Simulation summary

r2SCAN molecular dynamics gives the recoil ejection of Cl from the surface of pristine Ge(100) in the p(2×2) buckled-dimer reconstruction after an uptake of 6.3 HCl nm⁻² (kick along the outward normal to the Cl atom, which has 1 Cl-Ge bond to the surface and is outermost, 1.28 nm² cell at 0 K, one trajectory after a recoil of 4.796 eV) an attractive force drawing Cl back to the surface after 10.31 fs of 2.40 eV/Å, an attractive force drawing Cl back to the surface after 22.77 fs of 2.19 eV/Å, an attractive force drawing Cl back to the surface after 38.17 fs of 1.65 eV/Å, an attractive force drawing Cl back to the surface after 55.77 fs of 0.98 eV/Å, an attractive force drawing Cl back to the surface after 77.77 fs of 0.61 eV/Å and an attractive force drawing Cl back to the surface after 106.37 fs of 0.29 eV/Å. r2SCAN molecular dynamics gives the recoil ejection of Cl from the surface of initially adsorbate-free Cu(110) slab with Cl added at an areal density of 11.2 nm⁻² (kick along the outward normal to the Cl atom, which has 2 Cl-Cu bonds to the surface and is outermost, 0.72 nm² cell at 0 K, one trajectory after a recoil of 4.817 eV) an attractive force drawing Cl back to the surface after 103.72 fs of 0.28 eV/Å. r2SCAN molecular dynamics predicts that the recoil ejection of Cl from the surface of initially adsorbate-free Pt(111) slab with Cl added at an areal density of 1.2 nm⁻² (kick along the outward normal to the Cl atom, which has 3 Cl-Pt bonds to the surface and is outermost, 0.80 nm² cell at 0 K, one trajectory after a recoil of 3.014 eV) has an attractive force drawing Cl back to the surface after 14.49 fs of 1.61 eV/Å, an attractive force drawing Cl back to the surface after 27.71 fs of 1.63 eV/Å, an attractive force drawing Cl back to the surface after 47.81 fs of 1.15 eV/Å, an attractive force drawing Cl back to the surface after 73.92 fs of 0.51 eV/Å and an attractive force drawing Cl back to the surface after 105.18 fs of 0.24 eV/Å. r2SCAN molecular dynamics predicts that the recoil ejection of Cl from the surface of reconstructed amorphous InGaZnO4 with OH, plus 3.4 HCl per nm² (kick along the outward normal to the Cl atom, which has 1 Cl-Zn bond to the surface and is outermost, 1.16 nm² cell at 0 K, one trajectory after a recoil of 5.656 eV) (remark: the fragment may still share charge with the slab where its flight was stopped; a learned potential made the glass) has an attractive force drawing Cl back to the surface after 89.8 fs of 0.54 eV/Å.